Computed values

Within PBEsol ΔSCF on r2SCAN+rVV10 geometries, a C atom (bonded to 3 F and C; C-F 1.33 to 1.37 Å, C-C 1.52 Å) of intact adsorbed hexafluoroacetylacetone (enol) on F-terminated monoclinic HfO2(001) (7.6 bridging F/nm²) (θ = 0.95 nm⁻²) (remark: not checked against measurements; one of several forms of this termination; the surface is metastable, as it has a lower form; at best metastable, as a reacted form is lower) is found to have a C 1s core-electron binding energy shift (ΔCEBE) relative to isolated Hhfac (C attached to 3 F and C, bonds to non-H atoms of 1.32, 1.34, 1.35 and 1.54 Å) of -1.15 eV.
The etch step (*Si)3Si(OH) + HF(g) + HF(g) → (*Si)2SiF(OH) + *SiH + HF(g) (HF breaking the Si-Si back bond, with a second HF as the proton's relay) on OH-passivated Si(111) with one OH per outermost Si atom (A_cell = 1.15 nm²) was studied in transition-state theory on r2SCAN+rVV10 (remark: this method missed its lab check on barriers), where its log10(k/s⁻¹) for barrier crossing from the adsorbed state at 25 °C equals -18.3, its log10(k/s⁻¹) for barrier crossing from the adsorbed state at 250 °C equals -4.4 and its log10(k/s⁻¹) for barrier crossing from the adsorbed state at 600 °C equals 3.2.
Zr on Sc's site next to a vacancy of Sc in cubic Sc2O3 (Ia-3) (charge -2, on the Sc site with 6 O at 2.12 Å and the Sc site with 6 O at 2.08 to 2.16 Å, atom: Zr with 6 O at 1.98 to 2.21 Å, part of the defect) was studied in PBEsol ΔSCF on r2SCAN geometries (remark: such values missed their lab check, which had only other elements), where its Zr 3d XPS chemical shift vs. Zr on the Sc site (q = +1) equals -0.92 eV.
Within HSE06 (partly with r2SCAN force constants) + T-matrix and Boltzmann transport, interstitial As in MgO (Fm-3m) (charge -1, no free-carrier scattering, 1e20 defects/cm³) (remark: the same calculation in r2SCAN missed its lab check on dopants that give free carriers; the defect's scattering is probably a little low) is found to have a drop in κ_lat at T = 300 K of 47 % and an extra thermal resistivity at T = 300 K of 16 m K/kW.
Intact adsorbed O2 on pristine W(110) (θ = 0.88 nm⁻²) was studied in r2SCAN on r2SCAN+rVV10 geometries (remark: at best metastable, as a reacted form is lower), where its surface work function in the presence of the adsorbate equals 5.54 eV.
Within RPBE on rescaled rev-vdW-DF2 geometries, inward migration of phosphorus at the Ni/Si-terminated (111) surface of NiSi (b < a < c convention, P at 1.3 atoms/nm², from its ground-state adsorption site into its ground-state site within 2.15 Å) (remark: not checked against measurements; the saddle leads to a state with a displaced host atom) is found to have a ZPE-uncorrected overall barrier of 3.29 eV.
Within r2SCAN+rVV10, polar orthorhombic (Pca21) Hf0.5Zr0.5O2 with Ga on 12.5% of the cation sites and compensating vacancies on 3.12% of the O sites ((001) film at +2% biaxial strain, one quasi-random Hf14Zr14Ga4O62 cell, lowest unconstrained path found for polarization reversal in 32 formula units) (remark: the polar phase is strongly distorted) is found to have a volume per cation at the transition state of 34.55 Å³ and a calculated bandgap (at the transition state) of 4.31 eV.
Sb at a Σ = 5 (001) twist boundary in bcc Mo (0.99 nm² per solute atom) was studied in DFT (PBEsol) (remark: only its sign in r2SCAN was checked against measurements), where its Rice-Wang change in work of separation per solute atom, solute left in its as-cleaved position (negative if embrittling) equals -2.22 eV.
Within harmonic transition-state theory on r2SCAN+rVV10//rev-vdW-DF2, the reaction SiH3CH3* → SiH2CH3* + H* on Si-terminated PtSi(011) (axes b < a < c) precovered with 3.8 CH2CHCH2 per nm² (slab cell with a surface area of 1.58 nm²) (remark: the same calculation in rev-vdW-DF2 missed its lab check on clean surfaces' barriers) is found to have a lg(k_fwd/s⁻¹) at 200 °C of 1.8, a lg(k_fwd/s⁻¹) at 300 °C of 3.4, a lg(k_fwd/s⁻¹) at 400 °C of 4.6, a log10(k_rev/s⁻¹) at 300 °C, per site at unit coverages of 1.1 and a log10(reaction probability per collision from the gas) at 300 °C, site blocking by the layer ignored of -8.7.
An O atom (bonded to 2 Si at 1.66 Å with an angle of 165°; 3.2 Å from the defect's centre; 2.8 Å into the amorphous SiO2 from the SiO2/HfO2 interface nearest the channel's lower face) at a Si dangling bond (backed by two Ge and one Si) with added F (charge 0; at the Si0.75Ge0.25/SiO2 interface at the channel's lower face) in a stack of HfO2/SiO2 on (001) Si0.75Ge0.25 coherently strained to silicon was studied in HSE06 ΔSCF (remark: atoms' shifts narrowly missed their lab check; one small model of the interface; the alloy is an ordered stand-in), where its O 1s core-level shift relative to the same atom in the defect-free structure equals -0.06 eV.
Interstitial O (charge -2; 1.6 Å into the amorphous SiO2 from the interface; nearest its centre are O at 0.0 Å, Si at 1.6 Å and Si at 1.7 Å) in a stack of amorphous SiO2 on amorphous InGaZnO4 was studied in PBEsol on HSE06 geometries (remark: atoms' shifts narrowly missed their lab check; one small model of the interface; includes a wider rearrangement of the stack; atoms move off their sites), where its initial-state O 1s BE shift due to the defect for the atom with the 2nd highest of 3 distinct values 3.4 Å from its center equals -0.73 eV, its defect-induced O 1s BE shift without final-state effects (one atom 3.4 Å from the defect center, maximum signed value of the 3 site types there) equals -0.52 eV, its defect-induced Si 2p BE shift in the initial-state approximation (one atom, 3.4 Å from the defect center) equals -0.44 eV and its defect-induced Zn 2p BE shift in the initial-state approximation (one atom, 3.5 Å from the defect center) equals -0.74 eV.
Within RPBE on r2SCAN+rVV10 geometries, an orthorhombic (Pca2_1) Hf0.5Zr0.5O2(001) ferroelectric capacitor with Rh(111) electrodes at zero bias (film thickness 8 cation planes, chemically ordered alloy, face-centered cubic rhodium strained in-plane to match the film, atomically sharp interfaces, single-domain state, P measured from cubic fluorite) (remark: the same calculation in HSE06 missed its lab check; the electrode is strained by up to 5.4%) is found to have a hole SBH at the interface on the head side of the polarization vector of 1.62 eV.
An O atom (bonded to 4 Zn; 3.17 Å from the defect) at interstitial H (charge -1; as H on metal; nearest metals Zn at 1.7 Å, Zn at 1.8 Å, Zn at 2.9 Å, Zn at 3.0 Å and Ga at 3.1 Å) in a-Ga-Zn-O (cation ratio Ga:Zn = 1:5) was studied in r2SCAN meta-GGA (remark: not checked against measurements; a learned potential made the glass; usually not the lowest form at this charge; without the cell's charged background, about 0.2 eV higher per unit of positive charge; with the core hole its sign may differ), where its initial-state O 1s binding energy relative to the average for oxygen in the defect-free film equals 0.06 eV and its initial-state O 1s core-level binding energy shift relative to the same atom in the defect-free structure equals 0.10 eV.
Within LC-ωPBE-D3(BJ)/SMD//B3LYP-D4, Y–O bond cleavage by HF in the yttrium silicate cluster model Y(OH)2(H2O)-OSi(OH)3 in aqueous solution (1 M etchant, 3 more waters treated explicitly, bond from the metal to the incoming group forms first) (remark: this method missed its lab check; the metal has fewer neighbors than in many solids, so may react far more easily than its film; the metal may hold too few waters; ωB97M-V's barriers on metals are below measured ones; forms with a further bridge, which can be much lower, were left out) is found to have a ΔG‡ at 25 °C (maximum rise in G from the reactants or any prior minimum) of 32.4 kJ mol⁻¹ and a log10 k (Eyring, per bond, k in s⁻¹, 25 °C, 1 M etchant) of 7.1.
Within PBEsol ΔSCF on r2SCAN+rVV10 geometries, a Cl atom (bonded to Mo, and to Ge of the surface; one of 4 alike) of intact adsorbed MoOCl4 on bare Ge(100) p(2×2) surface with tilted dimers (θ = 0.78 nm⁻²) (remark: not checked against measurements; at best metastable, as a reacted form is lower) is found to have an E_B(Cl 2p3/2) − E_B(Cl 2p3/2, Cl bonded to Mo in MoOCl4 gas) of -1.90 eV.
The reaction AlMe2(OiPr) → AlMe(OiPr)* + Me* (dissociative adsorption) on bare wurtzite ZnO(10-10) (1.34 nm² cell) was studied in r2SCAN+rVV10, where its change in activation energy on including ZPE, with the adsorbed state as the initial state equals 0.00 eV, its zero-point vibrational energy (ZPVE) correction to the TS energy, relative to the separated reactants equals 0.03 eV, its ZPE(adsorbed state before reaction) − ZPE(separated reactants) equals 0.02 eV and its ΔE_ZPE of the product state, referenced to the separated reactants equals 0.03 eV.
the reaction Ni(tmeda)(CH3)Cl* + H* → Ni(tmeda)Cl* + CH4* on Al-terminated Ni2Al3(10-11) (tmeda: tetramethylethylenediamine) was studied in harmonic transition-state theory on optB88-vdW//rev-vdW-DF2 (remark: the same calculation in rev-vdW-DF2 missed its lab check on barriers; a bond is so stretched that an adsorbate may be little more than its pieces; the barrier may be far too high, as the path may not begin at the reactant's lowest pose; only an estimate, as no saddle converged; further bonds break past the saddle), where its log10 of the forward rate constant in s⁻¹ at 200 °C, per site at unit coverages equals -14.6, its log10 of the forward rate constant in s⁻¹ at 300 °C, per site at unit coverages equals -9.6 and its log10 of the forward rate constant in s⁻¹ at 400 °C, per site at unit coverages equals -6.1.
the aqueous conversion of [CeF4(OH)(H2O)2]⁻ (pentagonal bipyramidal, singlet) to [CeF4(OH)(H2O)]⁻ (octahedral, singlet) (balancing H2O in the liquid state) was studied in LC-ωPBE-D3(BJ)/SMD//B3LYP-D4 with no outer waters (remark: not checked against measurements), where its standard Gibbs free energy change at 25 °C equals -22.2 kJ mol⁻¹.
Within HSE06 hybrid DFT, a zinc substitutional on hafnium (ZnHf) in zircon-type hafnium silicate (N↑ − N↓ equivalent to 2 μB at q = +2 and 1 μB at q = +1) (remark: the same atoms are lower as another defect; such values missed their lab check) is found to have an effective vibrational energy ħΩ of the charge +2 state along the +2/+1 configuration coordinate of 28 meV, a relaxation energy in charge state +1, from the equilibrium geometry of charge state +2 of 1.32 eV, a Huang–Rhys factor in charge state +1, starting from the geometry of charge state +2 of 33, an effective vibrational energy ħΩ of the charge +1 state along the +2/+1 configuration coordinate of 34 meV and a FWHM at 0 K of the luminescence from electron capture by a centre of charge +2 of 0.53 eV.
the reaction cyclo[C(CH3)(Si)CHCHCHCH]* → (MeCp)* + Si* on Si-terminated HfSi(210) (axes b < c < a) was studied in r2SCAN+rVV10//rev-vdW-DF2 (remark: not checked against measurements), where its reaction energy E_rxn, non-interacting separate adsorbates equals -0.99 eV.
Within r2SCAN ΔSCF on r2SCAN+rVV10 geometries, a surface N atom (bonded to 3 Si; 2.0 Å below the adsorbate-free surface's top heavy atom; N-Si 1.75 to 1.77 Å) beside intact adsorbed Hf(NMe2)4 on bare (10-10) β-Si3N4 (θ = 0.76 nm⁻²) (remark: its lab check passed, but had no case like this; at best metastable, as a reacted form is lower; a bond of the surface opens) is found to have a binding energy E_b of the nitrogen 1s level with respect to the vacuum level of the surface without adsorbates (calibrated to one measured line) of 403.29 eV, a N 1s CLS relative to the substrate component of -0.22 eV, an initial-state contribution to the N 1s core-level shift relative to the substrate peak of 0.02 eV and a final-state contribution to the N 1s core-level shift relative to the substrate peak of -0.24 eV.
Within DFT (PBEsol), the band of the torsion of OH bonded to Si (2 modes per cell) at the reacting site after the step O-H* + MoO2Cl2 → O-MoO2Cl* + HCl on Si0.5Ge0.5(100), dimers OH-terminated on Si and H-terminated on Ge, alternating sides along the row (1.2 nm² per periodic cell) (remark: not checked against measurements; one random arrangement of the alloy; the product may have lower forms; rough, from few k-points) is found to have an absolute IR intensity A per cell (E ∥ surface, both directions summed) of 110 km/mol.
A selenium substitutional on oxygen (SeO) in beta-gallium oxide (O site, CN = 4 (Ga), d_avg = 2.01 Å, M = 1 μB (q = +5), 0 μB (q = +4)) was studied in HISS (remark: it has rearranged away from the named sites; one charge is never the lowest (negative U); an unsure charge correction; such values missed their lab check), where its relaxation energy in charge state +5, from the equilibrium geometry of charge state +4 equals 1.33 eV, its Huang–Rhys factor in charge state +5, starting from the geometry of charge state +4 equals 37, its effective vibrational energy ħΩ of the charge +5 state along the +5/+4 configuration coordinate equals 31 meV, its relaxation energy in charge state +4, from the equilibrium geometry of charge state +5 equals 1.58 eV, its Huang–Rhys factor in charge state +4, starting from the geometry of charge state +5 equals 41 and its effective vibrational energy ħΩ of the charge +4 state along the +5/+4 configuration coordinate equals 34 meV.
Within r2SCAN meta-GGA, an In atom (bonded to 5 O; 3.65 Å from the defect) at an O vacancy holding two H (charge +2; as one H on metal and a hydroxyl; the missing O was bonded to 2 In and 1 Ga; nearest metals Ga at 1.9 Å, In at 2.2 Å, In at 2.2 Å, In at 3.4 Å and In at 3.7 Å) in a-In-Ga-O (cation ratio In:Ga = 2:1) (remark: such values missed their lab check, which had only other elements; a learned potential made the glass) is found to have a ¹¹⁵In quadrupole coupling C_Q (eQV_zz/h) of 322 MHz and an electric field gradient asymmetry parameter of 0.18.